Ba$_3$Mg$_2$In$_4$ (space group C2/m, no. 12)
functional: DFT-r2SCAN
absorptive part of the interband relative permittivity at 0.5 eV: 37
absorptive part of the interband relative permittivity at 0.75 eV: 33
absorptive part of the interband relative permittivity at 1 eV: 23
absorptive part of the interband relative permittivity at 1.25 eV: 21
absorptive part of the interband relative permittivity at 1.5 eV: 19
absorptive part of the interband relative permittivity at 2 eV: 14

La$_2$ZnSn (space group P4/mmm, no. 123)
functional: DFT-r2SCAN
absorptive part of the interband relative permittivity at 0.5 eV: 51
absorptive part of the interband relative permittivity at 0.75 eV: 36
absorptive part of the interband relative permittivity at 1 eV: 40
absorptive part of the interband relative permittivity at 1.25 eV: 33
absorptive part of the interband relative permittivity at 1.5 eV: 26
absorptive part of the interband relative permittivity at 2 eV: 21

Cr$_6$MnFe (space group P4/mmm, no. 123)
functional: DFT-r2SCAN
absorptive part of the interband relative permittivity at 3 eV: 24
absorptive part of the interband relative permittivity at 5 eV: 12

VCrB4 (space group P6/mmm)
functional: DFT-r2SCAN
absorptive part of the interband relative permittivity at 3 eV: 13
absorptive part of the interband relative permittivity at 5 eV: 7.9

ZrTi$_3$As$_4$ (space group P3m1, no. 156)
functional: DFT-r2SCAN
absorptive part of the interband relative permittivity at 0.5 eV: 50
absorptive part of the interband relative permittivity at 0.75 eV: 43
absorptive part of the interband relative permittivity at 1 eV: 36
absorptive part of the interband relative permittivity at 1.25 eV: 33
absorptive part of the interband relative permittivity at 1.5 eV: 23
absorptive part of the interband relative permittivity at 2 eV: 16

Ag$_2$AuSbTe$_4$ (space group P2/m, no. 10)
functional: r2SCAN+rVV10
absorptive part of the interband relative permittivity at 0.5 eV: 42
absorptive part of the interband relative permittivity at 0.75 eV: 41
absorptive part of the interband relative permittivity at 1 eV: 42
absorptive part of the interband relative permittivity at 1.25 eV: 35
absorptive part of the interband relative permittivity at 1.5 eV: 27
absorptive part of the interband relative permittivity at 2 eV: 27

Fe$_3$Ni$_4$Zn (space group Pmmm, no. 47)
functional: DFT-r2SCAN
absorptive part of the interband relative permittivity at 0.5 eV: 84
absorptive part of the interband relative permittivity at 0.75 eV: 36
absorptive part of the interband relative permittivity at 1 eV: 29
absorptive part of the interband relative permittivity at 1.25 eV: 27
absorptive part of the interband relative permittivity at 1.5 eV: 27
absorptive part of the interband relative permittivity at 2 eV: 23

Cs$_4$K$_3$BaCl$_8$ (space group R$\bar{3}$m, no. 166)
functional: r2SCAN+rVV10
absorptive part of the interband relative permittivity at 3 eV: 0.04
absorptive part of the interband relative permittivity at 5 eV: 0.03